Calculated properties

When Cs4Hg2PbSn (Amm2) is calculated with r2SCAN shifted to the HSE06 gap, the index of refraction for a-polarized light (589 nm) is 3.51, the refractive index at 589 nm for light polarized along b is 2.51 and the RI at 589 nm (along c) is 4.33. We ran r2SCAN+rVV10 shifted to the HSE06 gap on TlAcS2 (R-3m) and found that its n(E ⊥ c) at 589 nm is 2.65 and its RI at 589 nm (along c) is 2.63. We ran r2SCAN+rVV10 shifted to the HSE06 gap on AuIrTe2 (R-3m) and found that its n(E ⊥ c) at 589 nm is 4.30 and its RI at 589 nm (along c) is 5.18. When KBeSbSe3 (P21/m) is calculated with r2SCAN+rVV10 shifted to the HSE06 gap, the refractive index at 589 nm for light polarized at 14° to a is 2.55, the refractive index at 27° from [001] at a wavelength of 589 nm is 3.33 and the refractive index at 589 nm for light polarized along b is 3.37. We ran r2SCAN+rVV10 shifted to the HSE06 gap on Cs2CePmSe4 (P2/m) and found that its refractive index at 589 nm normal to the ab plane is 2.11, its refractive index at 589 nm for light polarized along b is 2.20 and its index of refraction for a-polarized light (589 nm) is 2.20. When FrTlI2 (R-3m) is calculated with r2SCAN shifted to the HSE06 gap + SOC, the n(E ⊥ c) at 589 nm is 2.13 and the RI at 589 nm (along c) is 2.09. We ran r2SCAN shifted to the HSE06 gap on Sr2InReN4 (P-1) and found that its refractive index at 47° from [001] at a wavelength of 589 nm is 2.76, its refractive index at 43° from [001] at a wavelength of 589 nm is 2.85 and its 589 nm refractive index along an indicatrix axis inclined at 44° to b is 3.02. We ran r2SCAN shifted to the HSE06 gap + SOC on Rb3AgNp2O9 (P-3m1) and found that its n(E ⊥ c) at 589 nm is 2.51 and its RI at 589 nm (along c) is 2.73. When CsBiP2S6 (P21) is calculated with r2SCAN shifted to the HSE06 gap + SOC, the refractive index at 589 nm for light polarized at 22° to a is 2.71, the refractive index at 589 nm for light polarized along b is 2.73 and the refractive index at 27° from [001] at a wavelength of 589 nm is 2.78. When MgV2O4 (I41/a) is calculated with r2SCAN+U shifted to the HSE06 gap, the n(E ⊥ c) at 589 nm is 2.13 and the RI at 589 nm (along c) is 2.28. We ran r2SCAN shifted to the HSE06 gap on La2MnCdAs2O2 (P-4m2) and found that its n(E ⊥ c) at 589 nm is 3.69 and its RI at 589 nm (along c) is 3.32. When Sr3Ce2ThN6 (C2/m) is calculated with r2SCAN shifted to the HSE06 gap, the refractive index at 589 nm normal to the ab plane is 2.90, the index of refraction for a-polarized light (589 nm) is 3.51 and the refractive index at 589 nm for light polarized along b is 3.52. When Ca4Al3CrSiBO14 (P1) is calculated with r2SCAN+U shifted to the HSE06 gap, the refractive index at 40° from [001] at a wavelength of 589 nm is 1.71, the 589 nm refractive index along an indicatrix axis inclined at 39° to b is 1.73 and the refractive index at 589 nm for light polarized at 4° to a is 1.76. We ran r2SCAN+U+rVV10 shifted to the HSE06 gap on Tl2Co3Cl8 (C2/m) and found that its refractive index at 589 nm for light polarized along b is 1.92, its RI at 589 nm (along c) is 1.93 and its index of refraction for 589 nm light polarized perpendicular to the bc-plane is 1.99. When Mn(N2H5)Cl3·2H2O (P21/c) is calculated with r2SCAN+U+rVV10 shifted to the HSE06 gap, the refractive index at 589 nm for light polarized at 18° to a is 1.67, the refractive index at 589 nm for light polarized along b is 1.68 and the refractive index at 44° from [001] at a wavelength of 589 nm is 1.68. When C8H18O4S4 (C2/c) is calculated with r2SCAN+rVV10 shifted to the HSE06 gap, the index of refraction for 589 nm light polarized perpendicular to the bc-plane is 1.71, the refractive index at 589 nm for light polarized along b is 1.71 and the RI at 589 nm (along c) is 1.84.